Q: What does PBE0-D3(BJ) give for the gas-phase reaction Cr(vtms)(CO)5 → Cr(vtms)(CO)4 + CO (vtms: vinyltrimethylsilane)?
A: The r(Cr-C), leaving ligand, reactant geometry is 1.886 angstrom, the overall Wiberg-Mayer bond order between the leaving ligand and the rest of the complex is 0.78, the relaxed force constant of the bond that breaks is 230 N/m, the total Bader charge of the departing ligand in the reactant complex is -0.22 e and the vertical electronic dissociation energy (unrelaxed fragments) is 172 kJ/mol.